First-principles data

[r²SCAN+D3(BJ)] InGa6P2As5 in Cm, monoclinic: calculated widest band gap in the vicinity of the Fermi level = 1.215 eV, calculated highest occupied to lowest unoccupied eigenvalue gap = 1.215 eV
[HSE] BaGd2O4 in Fd-3m, cubic: calculated widest band gap in the vicinity of the Fermi level = 4.480 eV, calculated highest occupied to lowest unoccupied eigenvalue gap = 4.480 eV, largest local spin magnetic moment μ_spin = 6.840 μB
[HSE] Al6BP7 in R3m, rhombohedral, neutral aluminum monovacancy (site 6 of 6), calculated in a cell of 56 atoms: calculated widest band gap in the vicinity of the Fermi level = 0.607 eV, calculated highest occupied to lowest unoccupied eigenvalue gap = 0.000 eV
[HSE] stannite-type CCdTS (remark: doubtful): calculated widest band gap in the vicinity of the Fermi level = 1.155 eV [measured: band gap = 1.41 eV]